First-principles data

formula & case & functional & remark & result \\
\hline
the aqueous equilibrium [TiF3(OH)(H2O)2] + HF ⇌ [TiF4(H2O)2] + H2O & - & PBE0-D3(BJ)/SMD//B3LYP-D4 with 12 explicit outer waters & not checked against measurements, and ωB97M-V/SMD's mean absolute error on binding constants is 1.8 log units & log_10 K (25 °C) 4.8 \\
the aqueous equilibrium [ZrCl(OH)(H2O)6]²⁺ + Cl⁻ + H⁺ ⇌ [ZrCl2(H2O)6]²⁺ + H2O & - & r2SCAN-D4/SMD//B3LYP-D4 with no outer waters and a literature proton hydration energy & not checked against measurements, and ωB97M-V/SMD's mean absolute error on binding constants is 8.1 log units & log_10 K (25 °C) 1.7 \\
reaction [WO3(OH)]⁻ + H4SiO4 ⇌ [WO3(H3SiO4)]⁻ + H2O in aqueous solution & ligand, in any protonation state: silicate & LC-ωPBE-D3(BJ)/SMD//B3LYP-D4 with no outer waters & not checked against measurements, and ωB97M-V/SMD's mean absolute error on binding constants is 8.1 log units & log_10 K (25 °C) 1.3 \\
the aqueous equilibrium [WO2(O2)(OH)]⁻ + H2O2 ⇌ [WO(O2)2(OH)(H2O)]⁻ & ligand, in any protonation state: peroxide & r2SCAN-D4/SMD//B3LYP-D4 with 12 explicit outer waters & not checked against measurements, and ωB97M-V/SMD's mean absolute error on binding constants is 1.8 log units & log_10 K (25 °C) 7.9 \\
the aqueous equilibrium [MoO2(OH)2(H2O)] + C9H7NO ⇌ [MoO2(C9H6NO)(OH)(H2O)] + H2O & ligand, in any protonation state: 8-hydroxyquinolinate & ωB97M-V/SMD//B3LYP-D4 with no outer waters & not checked against measurements, and ωB97M-V/SMD's mean absolute error on binding constants is 8.1 log units & log_10 K (25 °C) 5.5; ΔrG° at 25 °C -31.3 kJ mol⁻¹ \\
the aqueous equilibrium [SbF3(OH)]⁻ + HF ⇌ [SbF4(H2O)]⁻ & - & ωB97M-V/C-PCM//B3LYP-D4 with no outer waters & not checked against measurements, and ωB97M-V/SMD's mean absolute error on binding constants is 8.1 log units & log_10 K (25 °C) 4.0 \\
the aqueous equilibrium [MoO4]²⁻ + C9H7NO ⇌ [MoO3(C9H6NO)(OH)]²⁻ & ligand, in any protonation state: 8-hydroxyquinolinate & LC-ωPBE-D3(BJ)/SMD//B3LYP-D4 with no outer waters & not checked against measurements, and ωB97M-V/SMD's mean absolute error on binding constants is 8.1 log units & log_10 K (25 °C) -6.4 \\
reaction [MoO2F3(OH)]²⁻ + HF ⇌ [MoO2F4]²⁻ + H2O in aqueous solution & - & ωB97M-V/SMD//B3LYP-D4 with no outer waters & not checked against measurements, and ωB97M-V/SMD's mean absolute error on binding constants is 8.1 log units & log_10 K (25 °C) 8.1; ΔrG° at 25 °C -46.0 kJ mol⁻¹ \\
aqueous equilibrium [TaO(OH)4(H2O)]⁻ + C3H4O4 ⇌ [TaO(C3H2O4)(OH)2(H2O)]⁻ + 2 H2O & ligand, in any protonation state: malonate & ωB97M-V/C-PCM//B3LYP-D4 with no outer waters & not checked against measurements, and ωB97M-V/SMD's mean absolute error on binding constants is 8.1 log units & log_10 K (25 °C) 12.7 \\
reaction [NbO(OH)3(H2O)2] + C6H8O7 ⇌ [Nb(C6H6O7)(OH)3] + 3 H2O in aqueous solution & ligand, in any protonation state: citrate & ωB97M-V/C-PCM//B3LYP-D4 with no outer waters & not checked against measurements, and ωB97M-V/SMD's mean absolute error on binding constants is 8.1 log units & log_10 K (25 °C) 8.6 \\
[TiO(H2O)5]²⁺ + C2H4O2 ⇌ [TiO(C2H4O2)(H2O)4]²⁺ + H2O in water & ligand, in any protonation state: acetate & r2SCAN-D4/SMD//B3LYP-D4 with 12 explicit outer waters & not checked against measurements, and ωB97M-V/SMD's mean absolute error on binding constants is 1.8 log units & log_10 K (25 °C) 0.1 \\
the aqueous equilibrium [WO4]²⁻ + H3PO4 + H2O ⇌ [WO2(HPO4)(OH)2(H2O)]²⁻ & ligand, in any protonation state: phosphate & LC-ωPBE-D3(BJ)/SMD//B3LYP-D4 with no outer waters & not checked against measurements, and ωB97M-V/SMD's mean absolute error on binding constants is 8.1 log units & log_10 K (25 °C) 9.6 \\
the aqueous equilibrium [Sn(OH)4(H2O)2] + C6H8O7 ⇌ [Sn(C6H6O7)(OH)2(H2O)2] + 2 H2O & ligand, in any protonation state: citrate & PBE0-D3(BJ)/SMD//B3LYP-D4 with 12 explicit outer waters & not checked against measurements, and ωB97M-V/SMD's mean absolute error on binding constants is 1.8 log units & log_10 K (25 °C) 7.0 \\
the aqueous equilibrium [Ge(OH)6]²⁻ + HF ⇌ [GeF(OH)5]²⁻ + H2O & - & ωB97M-V/SMD//B3LYP-D4 with 12 explicit outer waters plus a DLPNO-CCSD(T) correction found without them & not checked against measurements, and ωB97M-V/SMD's mean absolute error on binding constants is 1.8 log units & log_10 K (25 °C) 5.7 \\
aqueous equilibrium [NbO(OH)4(H2O)]⁻ + C4H6O6 ⇌ [NbO(C4H4O6)(OH)2]⁻ + 3 H2O & ligand, in any protonation state: L-tartrate & ωB97M-V/SMD//B3LYP-D4 with 12 explicit outer waters plus a DLPNO-CCSD(T) correction found without them & not checked against measurements, and ωB97M-V/SMD's mean absolute error on binding constants is 1.8 log units & log_10 K (25 °C) 9.9 \\
aqueous-phase ligand exchange between [Si(OH)4] and C6H6O3 yielding [Si(C6H5O3)(OH)3] + H2O & ligand, in any protonation state: maltolate & DLPNO-CCSD(T)/CBS//B3LYP-D4 plus ωB97M-V/SMD solvation with no outer waters & not checked against measurements, and ωB97M-V/SMD's mean absolute error on binding constants is 8.1 log units & log_10 K (25 °C) -2.1 \\
the aqueous equilibrium [TiOCl2(OH)2]²⁻ + Cl⁻ + H⁺ ⇌ [TiOCl3(OH)]²⁻ + H2O & - & LC-ωPBE-D3(BJ)/SMD//B3LYP-D4 with no outer waters and a literature proton hydration energy & not checked against measurements, and ωB97M-V/SMD's mean absolute error on binding constants is 8.1 log units & log_10 K (25 °C) 12.0 \\
aqueous equilibrium [NbO(OH)4(H2O)]⁻ + C3H4O4 ⇌ [NbO(C3H2O4)(OH)2(H2O)]⁻ + 2 H2O & ligand, in any protonation state: malonate & ωB97M-V/C-PCM//B3LYP-D4 with no outer waters & not checked against measurements, and ωB97M-V/SMD's mean absolute error on binding constants is 8.1 log units & log_10 K (25 °C) 13.6 \\
reaction [TeOF3(OH)2]⁻ + HF ⇌ [TeOF4(OH)]⁻ + H2O in aqueous solution & - & PBE0-D3(BJ)/SMD//B3LYP-D4 with 12 explicit outer waters & not checked against measurements, and ωB97M-V/SMD's mean absolute error on binding constants is 1.8 log units & log_10 K (25 °C) -1.6 \\
aqueous-phase ligand exchange between [Zr(OH)4(H2O)2] and C6H8O7 yielding [Zr(C6H5O7)(OH)(H2O)4] + H2O & ligand, in any protonation state: citrate & r2SCAN-D4/SMD//B3LYP-D4 with no outer waters & not checked against measurements, and ωB97M-V/SMD's mean absolute error on binding constants is 8.1 log units & log_10 K (25 °C) 11.8 \\
aqueous-phase ligand exchange between [Si(OH)4] and C2H6O2 yielding [Si(C2H5O2)(OH)3] + H2O & ligand, in any protonation state: ethylene glycol & ωB97M-V/SMD//B3LYP-D4 with no outer waters & not checked against measurements, and ωB97M-V/SMD's mean absolute error on binding constants is 8.1 log units & log_10 K (25 °C) -1.7; ΔrG° at 25 °C 9.9 kJ mol⁻¹ \\
the aqueous equilibrium [Ti(OH)4(H2O)2] + H2NSO3⁻ + H⁺ ⇌ [Ti(H2NSO3)(OH)3(H2O)2] + H2O & ligand, in any protonation state: sulfamate & ωB97M-V/C-PCM//B3LYP-D4 with no outer waters and a literature proton hydration energy & not checked against measurements, and ωB97M-V/SMD's mean absolute error on binding constants is 8.1 log units & log_10 K (25 °C) 2.5 \\
the aqueous equilibrium [Zr(OH)2(H2O)6]²⁺ + NO3⁻ + H⁺ ⇌ [Zr(NO3)(OH)(H2O)5]²⁺ + 2 H2O & ligand, in any protonation state: nitrate & PBE0-D3(BJ)/SMD//B3LYP-D4 with 12 explicit outer waters & not checked against measurements, and ωB97M-V/SMD's mean absolute error on binding constants is 1.8 log units & log_10 K (25 °C) 3.9 \\
reaction [TaO(OH)3(H2O)2] + C7H5NO4 ⇌ [Ta(C7H3NO4)(OH)3(H2O)] + 2 H2O in aqueous solution & ligand, in any protonation state: dipicolinate & LC-ωPBE-D3(BJ)/SMD//B3LYP-D4 with no outer waters & not checked against measurements, and ωB97M-V/SMD's mean absolute error on binding constants is 8.1 log units & log_10 K (25 °C) 16.7 \\